Formula	Symmetry	Theory	mh* (harmonic average over directions) [m₀]
Mg4S3Te3Zn2	P3m1, no. 156	AM05	0.443